{"formula": "La2Si2O7", "sg": "C2/m", "xc": "MACE-MPA-0 (machine-learned potential)", "remark": "without LO-TO splitting", "highest zone-center phonon [cm⁻¹]": 991}
{"formula": "monoclinic C3H6S", "sg": "P21/c", "case": "at 3 GPa", "xc": "HISS", "remark": "doubtful", "hole mass (harmonic mean over directions) [m_e]": 2.444}
{"formula": "monoclinic Cd8S3SeTe4", "sg": "Pm", "xc": "DFT-PBEsol", "computed band gap [eV]": 0.00}
{"formula": "orthorhombic BePbTe4Tl2", "sg": "Fmm2", "xc": "PET-OMat-S (machine-learned potential)", "formation energy [eV per atom]": -0.20}
{"formula": "PbHfO3", "sg": "P4mm", "xc": "DFT (LDA)", "hole mass (harmonic mean over directions) [m_e]": 0.519}
{"formula": "VOBr3", "sg": "Aem2", "xc": "HSE06+D3", "volume [Å³ per atom]": 35.6}
{"formula": "cubic AlFeMgNb", "sg": "F-43m", "xc": "PET-OMat-S (machine-learned potential)", "bulk modulus [GPa]": 138}
{"formula": "monoclinic Al7P6Sb", "sg": "Cm", "xc": "PET-OMAD-S (machine-learned potential)", "lowest optical phonon at the zone centre (negative if imaginary) [cm⁻¹]": 64.76}
{"formula": "Ni4Cu3In3", "sg": "P2/m", "xc": "DFT-PBEsol", "bulk modulus [GPa]": 128}
{"formula": "monoclinic ordered Ta0.5Nb0.5N", "sg": "Cm", "case": "at 3 GPa", "xc": "DFT-r2SCAN", "computed band gap [eV]": 0.00}
{"formula": "LaMn2In2B", "sg": "P4/mmm", "xc": "PET-OMat-S (machine-learned potential)", "remark": "without LO-TO splitting", "highest zone-center phonon [cm⁻¹]": 511}
{"formula": "monoclinic PdPtSi4V6", "sg": "Pm", "case": "-3% uniaxial strain along [010], other dimensions held", "xc": "DFT-HSE06", "computed band gap [eV]": 0.00}